h-BN, Be_B–Vac_N, experimental lattice parameters, q = +1, S = 1/2, approximately Cs symmetry by DD-PBE0 on HSE06 geometries (remark: this charge is never the stable one) -> total net spin on boron atoms 0.80 electrons, total net spin on beryllium atoms 0.06 electrons, total net spin on nitrogen atoms 0.14 electrons
gas-phase addition Mo((CH3)3CN)2(N(CH3)2)2 + HCl → Mo((CH3)3CNH)((CH3)3CN)(N(CH3)2)2Cl by ωB97X-D3(BJ) -> ΔS_r(T = 298 K, P = 1 bar) -178.4 J/(mol K), reaction zero-point energy change ΔE_ZPE 22.2 kJ mol⁻¹
O on N's site with added H near the interface of Al2O3 on GaN(0001), 4.1 Å deep in GaN, interface 1, Ga-face (0001) GaN/Al2O3 by HISS (remark: one site in one model; shallow levels aren't counted; the passivant doesn't stay bonded at the defect; its depth differs with its charge) -> energetically favoured charge state with E_F at the top of the GaN valence band 2 e, equilibrium charge state with E_F at the conduction band edge of GaN 0.00 e
amorphous Si2N2O with 1.7 NH2, 3.4 OH and 3.4 NH per nm², etch step (*O)Si(OH)3 + H2O(g) + H2O(g) → *OH + H2O(g) + Si(OH)4(g) (H2O breaking the last Si-O back bond, with a second H2O as the proton's relay; once the site has reacted with 2 H2O), at the Si that starts bonded to O at 1.62, O at 1.62, O at 1.63 and O at 1.63 Å, whose 1.62 Å bond breaks, 1.18 nm² cell by r2SCAN+rVV10 (remark: one patch of a glass that a learned potential made; one site of one small amorphous model; the surface is metastable, as it has a lower form) -> Si-O distance at the transition state (a bond that the reaction forms) 1.69 Å, transition-state O-H distance, shorter of the two bonds made 1.02 Å, transition-state O-H distance, longer of the two bonds made 1.37 Å, transition-state O-H bond length, shorter of the two bonds broken 1.11 Å, O-H distance at the TS (longer of the two bonds cleaved) 1.57 Å, scissile Si–O bond length in the transition structure 1.94 Å
attack of the HO2⁻ anion on the Si-N bond of the silicon nitride model cluster Si(OH)3-NHSi(OH)3 in aqueous solution, cleaving it with the O-O bond of the anion preserved, 3 added explicit waters, c(etchant) = 1 mol/L, along the associative path by LC-ωPBE-D3(BJ)/SMD//B3LYP-D4 (remark: this method missed its lab check) -> ΔG(separated reactants → reactant complex) at 25 °C -13.3 kJ mol⁻¹, free energy of the Si–O bond-forming transition state TS1 relative to the isolated reactants at 25 °C 26.3 kJ mol⁻¹, free-energy difference at 25 °C (first intermediate, an adduct, minus separated reactants) 6.4 kJ mol⁻¹, relative free energy of the second transition structure (H transfer) at 25 °C, with the sum of the isolated reactants set to zero 31.6 kJ mol⁻¹, second-intermediate free energy referenced to the free reactants (adduct, 25 °C) -0.4 kJ mol⁻¹, Gibbs energy ΔG of the Si–N bond-breaking transition state TS3 at 25 °C referenced to infinitely separated reactants 11.1 kJ mol⁻¹
wurtzite GaN (P63mc), Cd on Ga's site, charge 0, spin 1/2, about Cs symmetry, nucleus: Ga with 4 N at 1.93 to 1.94 Å, 1.94 Å from the atom with the most spin, mean of 2 alike by DD-PBE0 on HSE06 geometries -> C_Q(⁶⁹Ga) 10.8 MHz, net unpaired spin inside the atomic Voronoi polyhedron -0.005 electrons
rutile-phase TiO2 doped substitutionally with 1 Gd in place of Ti and interstitially with 1 H per 16 formula units, most stable of the configurations tested, unstressed P1 structure, axes as in ideal rutile with a ≤ b by DFT (PBEsol) (remark: not checked against measurements; the rutile cell can't hold a distortion that may lower it; undoped rutile TiO2 comes out much too soft; includes local shifts around the defects) -> avg. Ti polar shift ∥ a 0.013 Å, mean Ti polar displacement along the b axis 0.027 Å, average c-axis polar displacement of titanium atoms 0.043 Å
In-Zn-O in the amorphous phase (In:Zn at. ratio 2:1), In atom (bonded to 6 O; 2.94 Å from the defect) at two interstitial H from a split H2 (charge 0; as one H on metal and a hydroxyl; the metals nearest to either H are Zn at 1.7 Å, In at 2.1 Å, In at 2.6 Å, In at 2.8 Å and In at 2.9 Å) by DFT (r2SCAN) (remark: not checked against measurements; a learned potential made the glass; with the core hole its sign may differ) -> In 1s binding energy shift in the initial-state approximation, relative to the In mean in the pristine film -0.12 eV, initial-state In 1s core-level binding energy shift relative to the same atom in the defect-free structure 0.28 eV
amorphous ZrO2, one triplet O2 molecule by r2SCAN on r2SCAN+rVV10 geometries (remark: not checked against measurements; a learned potential made the glass; the search can miss sites where the gas takes an electron or reacts; in some cells the gas is partly an ion, which semilocal DFT favours, or some of the gas's spin passes to the glass) -> solution energy E_sol at the lowest-energy site (gas-phase reference, negative = bound, median over 5 simulation cells) 1.13 eV
H_i defect in amorphous In-Si oxide, cation ratio In:Si = 5:1, site-averaged value by DFT (r2SCAN) (remark: a learned potential made the glass; not checked against measurements; the RPA puts such levels lower in energy) -> level depth E_C − ε(+1/-1) with charge -1 limited to the hydride form -1.20 eV
β-Si3N4(10-10) with 4.5 NH2 and 4.5 NH per nm², after adsorbing 4.5 HCl per nm², 1.32 nm² cell by HSE06//r2SCAN+rVV10 -> VBM of the upper half of the slab vs. vacuum -6.20 eV, LUMO energy of the top half of the slab with respect to the vacuum level -1.03 eV
amorphous In-Zn oxide (In:Zn = 1:3), O atom (bonded to 2 In and 2 Zn; 2.99 Å from the defect) at an O vacancy holding one H (charge -1; as H on metal; the missing O was bonded to 3 In and 1 Zn; nearest metals In at 1.6 Å, In at 2.0 Å, Zn at 2.3 Å, In at 2.7 Å and In at 3.6 Å) by HSE06 on r2SCAN geometries (remark: such values missed their lab check; a learned potential made the glass; it may ionize in a larger cell; metals trap two of the electrons, and in HSE06 such forms are almost never as stable as charge +1) -> ¹⁷O QCC (C_Q) 2.75 MHz
N on O's site near the interface of amorphous SiO2 on amorphous InGaZnO4, 0.3 Å into the amorphous SiO2 from interface 1, at a site bonded to 1 In + 1 Si + 1 Zn, Fermi level at the VBM of amorphous InGaZnO4, against N2 molecules and O2 molecules by HISS (remark: one site in one model; includes a wider rearrangement of the stack; not converged with the cell's size; not checked against measurements) -> E_form(q = +3) -1.78 eV, E_form(q = +2) 0.92 eV, E_form(q = -1) 7.70 eV
HF attack on a MoO2(OH)-OMoO2OH cluster representing MoO3 with Mo–O bond rupture in aqueous medium, 6 additional explicit water molecules, 1 M etchant, pathway in which the metal first binds the incoming group by PBE0-D3(BJ)/SMD//B3LYP-D4 (remark: this method missed its lab check; includes the metal's uptake of water; the metal may hold too few waters; forms with a further bridge, which can be much lower, were left out) -> ΔG of the product complex vs. separated reactants (25 °C) 17.5 kJ mol⁻¹
free-standing wurtzite (P6_3mc) AlN(0001) slab with 7 cation layers, 2×2 periodicity with 3 × (OH⁻ on the positive-polarization face + H⁺ on the negative-polarization face), Lu_Al doping of 1 per 33 Å² cell in the outermost cation layer at the negative-polarization face by r2SCAN on r2SCAN+rVV10 geometries (remark: not checked against measurements) -> solution energy (taking up rock-salt LuN and giving off wurtzite AlN) 2.177 eV per Lu
(501)-oriented W surface (Im-3m), non-reconstructed, misoriented from the (100) plane by DFT (PBEsol) (remark: not checked against measurements) -> E_surf 4.2 J/m^2 [experimental value: W (Im-3m): mean surface energy = 2.8 J/m² (solid-vapor surface)]